- BH₂Cl(a) → BH₂(a) + Cl(a) on the Rh(111) facet: r²SCAN+rVV10//rev-vdW-DF2 (remark: not checked against measurements; the slab's lower magnetic state isn't used) reaction energy (each species adsorbed separately) -0.44 eV